Calculated properties

With PBE, we obtain for the (100) surface of RhAuPb4 (I422) (10.7 Å film) an electronic density of states near the Fermi level (within about 0.2 eV) of 0.581 states/eV per atom.